An oxygen substitutional on fluorine neighboring a lanthanum substitutional on calcium in calcium fluoride (space group Fm-3m) (charge 0, atom: Ca with 1 O at 2.31 Å and 7 F at 2.36 to 2.42 Å, 2.3 Å from the defect) was studied in r2SCAN meta-GGA, where its net Bader charge on Ca in the ground state equals 1.67 e and its shift in the QTAIM atomic charge of Ca from its value in the defect-free crystal equals -0.02 e.

Ca on Hf's site next to interstitial H in monoclinic HfO2 (space group P21/c) (charge -1, atom: Ca with 1 H at 2.17 Å and 7 O at 2.24 to 2.37 Å, part of the defect) was studied in r2SCAN meta-GGA, where its net Bader charge on Ca in the ground state equals 1.55 e.

an Ca atom dissolved interstitially in amorphous Zn$_{2}$SiO$_{4}$ (charge state 0, ground-state site in each structural model, averaged over models) was studied in r2SCAN meta-GGA (remark: a learned potential made the glass; charge or spin leaves the guest in some cells), where its Ca Bader charge equals 1.60 e and its total spin moment of the cell equals 0.0 μ_B.

an Ca atom dissolved interstitially in amorphous Zr$_{2}$Al$_{2}$O$_{7}$ (charge state +2, ground-state site in each structural model, averaged over models) was studied in r2SCAN meta-GGA (remark: a learned potential made the glass), where its Ca Bader charge equals 1.58 e and its total spin moment of the cell equals 0.0 μ_B.

Ca solute atom at an Pt lattice site, coherent TB on (111), in platinum (space group Fm-3m) was studied in r2SCAN meta-GGA, where its Bader charge of Ca at the site nearest the fault plane equals 1.30 e, its d$_{NN}$(Ca), site closest to fault plane equals 2.822 Å, its QTAIM charge of Ca at a site remote from the fault equals 1.29 e, its shortest interatomic distance to Ca at a site far from the fault equals 2.808 Å and its relaxation volume far from the fault equals 5.3 Å^3.

Within r2SCAN meta-GGA, vacancy-assisted calcium migration in palladium silicide (space group P-62m) (substitutional on the Pd site, paired with V_Pd) is found to have a Bader charge on Ca at the saddle point of 1.37 e, a magnetic moment of Ca at the transition state of 0 μ_B, a relaxation volume ΔV$_{rel}$ at the transition state of 12.5 Å^3, a nearest calcium-palladium distance at the transition state of 2.78 Å and a nearest calcium-silicon distance at the transition state of 2.97 Å.

Within r2SCAN+rVV10, Ca adatom on free-standing O-doped 1H-MoTe$_{2}$ monolayer (one upper-face Te replaced by O) (at the site where it settles coming from above) is found to have a Ca Bader charge of 1.50 e, a Hirshfeld atomic spin moment, Ca of 0.00 μ_B, a total spin moment of the cell of 0.0 μ_B, a nearest-neighbor Ca–O distance of 2.07 Å, a nearest-neighbor Ca–Te distance of 3.09 Å and a nearest-neighbor Ca–Mo distance of 3.32 Å.

Vacancy-assisted calcium migration in Ru$_{2}$Al$_{3}$ (space group I4/mmm) (substitutional on the Al site, paired with V_Al) was studied in r2SCAN meta-GGA, where its Bader charge on Ca at the saddle point equals 1.07 e, its magnetic moment of Ca at the transition state equals 0 μ_B, its relaxation volume ΔV$_{rel}$ at the transition state equals 5.2 Å^3, its nearest calcium-ruthenium distance at the transition state equals 2.64 Å and its nearest calcium-aluminum distance at the transition state equals 2.71 Å.

Within r2SCAN+rVV10, one calcium atom on an unsupported 1H-WSe$_{2}$ monolayer with two neighbouring columns of selenium removed (adatom at its binding site) is found to have a Ca Bader charge of 1.45 e, a Hirshfeld atomic spin moment, Ca of 0.00 μ_B, a total spin moment of the cell of 0.0 μ_B, a nearest-neighbor Ca–Se distance of 2.90 Å and a nearest-neighbor Ca–W distance of 3.03 Å.